First-principles data

InTi2N MAX phase by r2SCAN => formation energy from the elements -1.2 eV atom⁻¹
BeAg2SiTe4 [I-42m], (102) facet by r2SCAN => surface energy 0.3 J m⁻²
Ge4Se [Immm] by r2SCAN => formation energy from the elements -0.1 eV atom⁻¹
TlMoF4 [P21/c] by r2SCAN => bulk modulus K 36 GPa
HfFe3 intermetallic [P6_3/mmc] by r2SCAN => shear modulus 91 GPa, Young's modulus 230 GPa
In4SbAs3 [P-43m] by r2SCAN+rVV10 => magnetic moment per atom 0.0 μB/atom
sodium barium bromide NaBaBr3 [Pnma] by DD-RSH-CAM with spin-orbit coupling => calculated electronic band gap 7.2 eV
NbNaSb2O6 [Pa-3], gap: HSE06, wavelength: 193, period: 100, width: 30, height: 150 by r2SCAN+U with the gap of HSE06, with independent particles => Re(ñ) of the film at 193 nm 2.06, film k at 193 nm 1.17